Within DFT-PBEsol, the (100) surface of Si3CGe2 (space group I-4m2) (7.2 Å film) is found to have a surface energy of 1.02 J/m².

The (110) surface of beta-LiPb (space group Pm-3m) (7.4 Å film) was studied in MACE-MPA-0 (machine-learned potential), where its surface energy equals 0.43 J/m².

Within DFT (LDA), the L12 ScIr<sub>3</sub>(111) surface (space group No. 221) (11.2 Å slab) (remark: doubtful: it includes the strain energy of another functional's geometry) is found to have a surface energy of 2.50 J/m².

Within DFT-PBEsol, the W<sub>3</sub>Ge<sub>2</sub>Si<sub>4</sub>(010) surface (space group No. 12) (6.9 Å slab) is found to have a surface energy of 2.31 J/m².

The (010) surface of Co3NiSi2 (space group P21/m) (7.3 Å film) was studied in DFT (LDA), where its surface energy equals 2.85 J/m².

the ZnTeO<sub>4</sub>(100) surface (space group No. 62) (9.7 Å slab) was studied in revPBE (remark: doubtful: it includes the strain energy of another functional's geometry), where its surface energy equals 1.08 J/m².

Within DFT-PBEsol, the FeCoB(010) surface (space group No. 46) (10.0 Å slab) is found to have a surface energy of 3.57 J/m².

The (11-20) surface of SrGaSiH (space group P3m1) (8.4 Å film) was studied in DFT-r2SCAN, where its surface energy equals 0.90 J/m².

the MnP-type PdSi(010) surface (5.2 Å slab) was studied in revPBE (remark: doubtful: it includes the strain energy of another functional's geometry), where its surface energy equals 1.27 J/m².

Within MACE-MPA-0 (machine-learned potential), the NbC(10-10) surface (space group No. 194) (5.4 Å slab) is found to have a surface energy of 2.34 J/m². In experiments on NbC (Fm-3m), the mean surface energy is 2.35 J/m².

Within DFT-PBE, the (110) surface of CaSeO3 (space group Pnma) (7.8 Å film) is found to have a surface energy of 0.41 J/m².

Within DFT (LDA), the SrPtAs(11-20) surface (space group No. 194) (10.7 Å slab) (remark: doubtful: it includes the strain energy of another functional's geometry) is found to have a surface energy of 1.10 J/m².

The (111) surface of L12 MnZn3 (space group Pm-3m) (6.6 Å film) was studied in DFT-PBEsol (remark: not the ground state; doubtful: it includes the strain energy of another functional's geometry), where its surface energy equals 1.38 J/m².

the Co<sub>3</sub>Cu<sub>2</sub>(001) surface (space group No. 71) (12.6 Å slab) was studied in DFT-PBE, where its surface energy equals 1.68 J/m².

the alpha-quartz GeO<sub>2</sub>(0001) surface (5.7 Å slab) was studied in DFT-PBE (remark: doubtful: it includes the strain energy of another functional's geometry), where its surface energy equals 1.66 J/m².

the C40 TaGe<sub>2</sub>(0001) surface (11.2 Å slab) was studied in DFT-PBEsol, where its surface energy equals 2.03 J/m².

Within PET-OMat-S (machine-learned potential), the MnP-type NiGe(110) surface (8.7 Å slab) is found to have a surface energy of 1.39 J/m².

Within PET-OMat-S (machine-learned potential), the hcp Rh(0001) surface (space group No. 194) (19.5 Å slab) is found to have a surface energy of 2.03 J/m².

Within DFT-PBEsol, the ScInO<sub>3</sub>(11-20) surface (space group No. 161) (10.8 Å slab) is found to have a surface energy of 1.42 J/m².

Within DFT-PBE, the (110) surface of Fe3Co2Ni (space group P4/mmm) (4.1 Å film) is found to have a surface energy of 2.02 J/m².

Within DFT-PBE, the Au<sub>9</sub>HgSn<sub>2</sub>(100) surface (space group No. 5) (13.2 Å slab) is found to have a surface energy of 0.42 J/m².

the alpha-Bi<sub>2</sub>Pd(110) surface (space group No. 12) (8.2 Å slab) was studied in DFT-PBE, where its surface energy equals 0.64 J/m².

the MoN(11-20) surface (space group No. 194) (7.2 Å slab) was studied in AM05 (remark: doubtful: it includes the strain energy of another functional's geometry), where its surface energy equals 2.74 J/m².

the GaAlPSb(11-20) surface (space group No. 160) (4.1 Å slab) was studied in DFT (LDA) (remark: doubtful: it includes the strain energy of another functional's geometry), where its surface energy equals 0.57 J/m².

the Pb<sub>5</sub>Sb(10-10) surface (space group No. 155) (5.2 Å slab) was studied in DFT-PBEsol, where its surface energy equals 0.38 J/m².

Within PW91, the (111) surface of vacancy-ordered double perovskite K2PtBr6 (space group Fm-3m) (6.1 Å film) (remark: doubtful: it includes the strain energy of another functional's geometry) is found to have a surface energy of 0.06 J/m².

Within DFT-r2SCAN, the Pb<sub>2</sub>TeS(11-20) surface (space group No. 166) (8.9 Å slab) (remark: doubtful: it includes the strain energy of another functional's geometry) is found to have a surface energy of 0.27 J/m².

The (11-20) surface of gamma-MoC (space group P-6m2) (8.7 Å film) was studied in DFT-PBE (remark: doubtful: it includes the strain energy of another functional's geometry), where its surface energy equals 3.39 J/m².

The (010) surface of Ag3Zn (space group C2/m) (8.5 Å film) was studied in DFT (LDA), where its surface energy equals 1.37 J/m².

the Li<sub>2</sub>IrReO<sub>6</sub>(11-20) surface (space group No. 148) (7.7 Å slab) was studied in MACE-MPA-0 (machine-learned potential), where its surface energy equals 0.94 J/m².

the tetragonal rutile SnO<sub>2</sub>(100) surface (9.7 Å slab) was studied in DFT-r2SCAN, where its surface energy equals 1.46 J/m².

Within DFT-PBE, the NiAs-type MgTe(10-10) surface (space group No. 194) (10.9 Å slab) (remark: doubtful: it includes the strain energy of another functional's geometry) is found to have a surface energy of 0.40 J/m².